Computed values

1. (001)-oriented Ni2Co surface (Immm), film 3.7 angstroms in thickness: HISS calculated band gap 0.00 eV
2. NiTaSi (F-43m): PBEsol+DMFT calculated band gap 0.00 eV
3. Ti3CN2 (Cmcm): HISS calculated band gap 0.00 eV
4. GeTiTe3 (R-3), sheet, 1 layer: HSE06+D3(BJ) (remark: doubtful) calculated band gap 0.73 eV
5. (100)-oriented CuAsSe surface (Pnma), film 5.8 angstroms in thickness: DFT-HSE06 (remark: doubtful) calculated band gap 0.32 eV
6. HPbOI (C2/m), two-dimensional structure, 3L: DFT-HSE06 calculated band gap 2.88 eV
7. (11-20)-oriented ZnAuHf4N2 surface (P-6m2), film 6.4 angstroms in thickness: DFT-r2SCAN calculated band gap 0.00 eV
8. MgPt5Pd2 (I4/mmm), (100) surface, 5.8 Å film: DFT-HSE06 calculated band gap 0.00 eV
9. Al3InAs4 (P3m1): N12-SX calculated band gap 1.97 eV
10. AgTeSe4 (P2/c): HISS calculated band gap 0.00 eV
11. PbAgI3 (Cmc2_1), two-dimensional structure, 1 ML: rev-vdW-DF2 calculated band gap 2.32 eV
12. TlK2Br3 (Immm): SCAN+rVV10 calculated band gap 4.00 eV
13. (100)-oriented MnLaSi surface (P4/nmm), film 4.0 angstroms in thickness: DFT-PBEsol calculated band gap 0.00 eV
14. (010)-oriented Ba2SbSnP surface (P2_1/m), film 9.2 angstroms in thickness: HSEsol calculated band gap 1.30 eV
15. Pt8In (I4/mmm): HSE12s calculated band gap 0.00 eV
16. (10-10)-oriented CrTaN surface (P31m), film 13.1 angstroms in thickness: DFT-HSE06 calculated band gap 0.00 eV